| formula | symmetry | functional | plasma frequency [eV] | rms Fermi velocity [×10⁵ m/s] | resistivity times mean free path [×10⁻¹⁶ Ω m²] | lowest plasma frequency [eV] | highest plasma frequency [eV] | resistivity times mean free path along best axis [×10⁻¹⁶ Ω m²] |
|---|---|---|---|---|---|---|---|---|
| Ge<sub>3</sub>NiSr<sub>2</sub> | Pmm2, no. 25 | r²SCAN | 3.36 | 5.12 | 23.7 | 2.38 | 3.91 | 18.1 |
| Mn<sub>3</sub>Si<sub>5</sub>Y<sub>2</sub> | Cm, no. 8 | r²SCAN | 1.53 | 1.82 | 42.1 | 1.10 | 2.06 | 24.0 |